Simulation summary

According to DFT-r2SCAN, the fcc Ir(111)/H/fcc Ir(111) junction with 12.1 H atoms per nm² (lower layer first, close-packed directions parallel, aligned electrodes) (remark: an idealized interface) has a mean Bader charge of the interlayer's H atoms of -0.10 e and a shortest H-Ir distance of 1.69 Å.